First-principles data

bare (100) face of TiN, surface Ti atom (bonded to 5 N, and to F of the adsorbate; 0.2 Å above the adsorbate-free surface's top heavy atom) beside the adsorbed product of the step MoF6 → MoF5* + F*, coverage 0.86 per nm²
functional: r²SCAN+rVV10
remark: the program warned about the relaxation's electronic state; may be in another magnetic state; the product may have lower forms
minimum Ti–N bond length: 2.11 Å
d_max(Ti–N): 2.31 Å
distance from surface Ti to the bonded F atom of the adsorbate: 1.78 Å